Q: What does r2SCAN+rVV10 give for a van der Waals heterostructure of monolayer ZrSe<sub>2</sub> on polar monolayer Ga<sub>2</sub>Se<sub>3</sub> (α-In<sub>2</sub>Se<sub>3</sub> structure) (1×1 on 1×1 cells, the polar layer strained to fit) (remark: not checked against measurements)?
A: The biaxial strain of the α-In2Se3-type Ga2Se3 layer is 0.40 % and the ZrSe<sub>2</sub> layer biaxial strain is 0.00 %.